{"formula": "tetragonal Zr3Cr2C2N3", "sg": "I4mm", "xc": "HSE06", "highest spin magnetic moment among all atomic sites [μB]": 3.054}
{"formula": "rhombohedral LuNdO2", "sg": "R-3m", "xc": "HSE06", "highest spin magnetic moment among all atomic sites [μB]": 3.039}
{"formula": "monoclinic PbCoF4", "sg": "C2/m", "xc": "DD-r2SCANH", "highest spin magnetic moment among all atomic sites [μB]": 2.817}
{"formula": "trigonal LaMnSbO6", "sg": "P312", "case": "-1% biaxial strain parallel to (0001)", "xc": "PBEsol", "highest spin magnetic moment among all atomic sites [μB]": 2.684, "magnetocrystalline anisotropy energy (positive for an easy axis) [meV/atom]": -0.002, "MAE per unit volume (positive for easy-axis anisotropy) [MJ/m³]": -0.019, "orbital moment of the most magnetic element [μB]": -0.022, "strain energy Es [meV/atom]": 2.397, "avg. in-plane stress (+ = tension) [GPa]": -2.867}
{"formula": "tetragonal Ca2NiN2", "sg": "I4/mmm", "xc": "PBEsol", "remark": "doubtful: it relaxed to a cell whose proportions differ from the given one's by over 8%", "highest spin magnetic moment among all atomic sites [μB]": 0.912}
{"formula": "orthorhombic C6H15Cl3CuN2O", "sg": "Pna21", "xc": "rVV10", "highest spin magnetic moment among all atomic sites [μB]": 0.562}
{"formula": "trigonal RbFeGaF6", "sg": "P312", "case": "+2.4% shear, axes [0001] and [1-100]", "xc": "rSCAN", "highest spin magnetic moment among all atomic sites [μB]": 3.617}
{"formula": "hexagonal CsMnBr3", "sg": "P63/mmc", "case": "+1% biaxial strain parallel to (0001)", "xc": "HSE06", "remark": "not the ground state", "highest spin magnetic moment among all atomic sites [μB]": 4.619, "experiment": "unstrained CsMnBr3 (CsNiCl3 type, P63/mmc): ordered moment = 3.5 μB (for Mn, 4.5 K)"}
{"formula": "SrMn2F6", "sg": "P-31m", "xc": "DD-r2SCANH", "highest spin magnetic moment among all atomic sites [μB]": 4.687}
{"formula": "cubic HfVF6", "sg": "Fm-3m", "xc": "TASK", "highest spin magnetic moment among all atomic sites [μB]": 2.793}
{"formula": "wolframite-type MnMoO4", "case": "-0.75% biaxial strain parallel to (001)", "xc": "MS-PBEl", "highest spin magnetic moment among all atomic sites [μB]": 4.397, "strain energy Es [meV/atom]": 0.854, "avg. in-plane stress (+ = tension) [GPa]": -0.889}
{"formula": "monoclinic CrMn2I6", "sg": "C2/m", "xc": "HSE03", "highest spin magnetic moment among all atomic sites [μB]": 4.540}
{"formula": "orthorhombic SrGd2NiO5", "sg": "Immm", "case": "constrained to the BaGd2NiO5 lattice", "xc": "BEEF-vdW", "highest spin magnetic moment among all atomic sites [μB]": 6.760}
{"formula": "Cu2FeSnS4", "sg": "Fmm2", "xc": "rSCAN", "highest spin magnetic moment among all atomic sites [μB]": 3.236}
{"formula": "orthorhombic CuMoO4", "sg": "Cmcm", "xc": "HSE03", "highest spin magnetic moment among all atomic sites [μB]": 0.766}
{"formula": "tetragonal Ta2VO6", "sg": "P42/mnm", "case": "+1% biaxial strain parallel to (100)", "xc": "PBEsol", "remark": "not the ground state", "highest spin magnetic moment among all atomic sites [μB]": 2.209, "strain energy Es [meV/atom]": 1.530, "avg. in-plane stress (+ = tension) [GPa]": 2.213}